DFT results

Within PBEsol+SOC, Co4 Fe1 Pd1 (P3m1, #156) is found to have a density of electronic states g(E) within roughly 0.2 eV on either side of the Fermi level of 1.099 states/eV per atom, a largest on-site spin moment of 2.424 μB and a maximum magnitude of the site-projected orbital moment of 0.097 μB.
Al4 Ga3 La1 (P4/mmm, #123) was studied in HSE12, where its density of electronic states g(E) within roughly 0.2 eV on either side of the Fermi level equals 0.314 states/eV per atom.
Within HSEsol, Hf4O2AsTe (P-6m2) is found to have a density of electronic states g(E) within roughly 0.2 eV on either side of the Fermi level of 0.497 states/eV per atom.
Ta3Pd (Pm-3n) was studied in r2SCAN, where its density of electronic states g(E) within roughly 0.2 eV on either side of the Fermi level equals 0.993 states/eV per atom.
Mg1 Rh1 Zn1 (I4mm, #107) was studied in LDA, where its density of electronic states g(E) within roughly 0.2 eV on either side of the Fermi level equals 0.257 states/eV per atom, its ⟨v<sub>F</sub>⟩ equals 7.440 10⁵ m/s, its direction-averaged Drude plasma frequency equals 5.253 eV, its in-plane Drude plasma frequency equals 4.660 eV, its free-carrier plasma energy in the c direction equals 6.273 eV and its ρ<sub>0λ</sub> averaged over transport directions equals 13.91 10⁻¹⁶ Ω m².
Hf1 Ta1 Zn2 (P4/mmm, #123) was studied in SCAN, where its density of electronic states g(E) within roughly 0.2 eV on either side of the Fermi level equals 0.561 states/eV per atom and its ⟨v<sub>F</sub>⟩ equals 4.689 10⁵ m/s.
In1 La1 Sc1 (P4/nmm, #129) was studied in PBEsol, where its density of electronic states g(E) within roughly 0.2 eV on either side of the Fermi level equals 1.698 states/eV per atom, its Voigt–Reuss–Hill shear modulus equals 7.93 GPa, its isotropic Young's modulus in the Voigt–Reuss–Hill (VRH) scheme equals 22.64 GPa, its C<sub>11</sub> equals 64.60 GPa, its C<sub>12</sub> equals 38.72 GPa and its C<sub>13</sub> equals 49.00 GPa.
Mo3Rh (P63/mmc) was studied in r2SCAN+SOC, where its density of electronic states g(E) within roughly 0.2 eV on either side of the Fermi level equals 1.168 states/eV per atom.